{"formula": "aluminum nitride (AlN)", "case": "(V_Al + Ge_Al) complex, charge 0, spin 1, about C1 symmetry, nucleus: Al with 4 N at 1.87 to 1.91 Å, 4.6 Å from the atom with the most spin", "xc": "r2SCAN on HSE06 geometries", "remark": "the isotropic part lacks core polarization", "²⁷Al Fermi contact coupling A_iso [MHz]": -13.8, "²⁷Al anisotropic hyperfine constant b (A∥ = a + 2b) [MHz]": 0.40}
{"formula": "α-Al2O3", "sg": "R-3c", "case": "Co on Al's site, charge +1, spin 1/2, about C3 symmetry, nucleus: Al with 6 O at 1.83 to 2.01 Å, 2.64 Å from the atom with the most spin", "xc": "PBEsol on HSE06 geometries", "remark": "the isotropic part lacks core polarization", "²⁷Al Fermi contact coupling A_iso [MHz]": 7.75, "²⁷Al anisotropic hyperfine constant b (A∥ = a + 2b) [MHz]": 1.45}